Computed values

formula & symmetry & case & functional & remark & result \\
\hline
W3GeSi5 & Fmm2 & -2% uniaxial strain along [001] & DFT (PBE) & doubtful & D(E) averaged from about 0.2 eV below to about 0.2 eV above E$_F$ 0.090 states/eV per atom \\
TaW & R$\bar{3}$m, no. 166 & - & LDA (VWN) & - & D(E) averaged from about 0.2 eV below to about 0.2 eV above E$_F$ 1.148 states/eV per atom; average Fermi velocity 4.945 10⁵ m/s \\
TiNiAl$_4$ & Amm2, no. 38 & shear strain of +4.5% between the [100] and [001] directions & DFT (PBE) & - & D(E) averaged from about 0.2 eV below to about 0.2 eV above E$_F$ 0.532 states/eV per atom; strain energy per atom 7.998 meV/atom; τ$_{shear}$ 3.866 GPa \\
W4CoAg & R-3m & - & DFT (PBEsol) & - & D(E) averaged from about 0.2 eV below to about 0.2 eV above E$_F$ 1.004 states/eV per atom; DOS spin polarization near E$_F$ -3.26 %; maximum local spin moment 0.269 μB \\